- A15 Ti3Ir (Pm-3n), +2.25% uniaxial strain along [110]: WC (remark: doubtful: the cells may differ in a second way, such as a distortion that only some of them made, so their differences needn't come from the stated change) electronic DOS in a window of about ±0.2 eV centered on the Fermi energy 1.228 states/eV per atom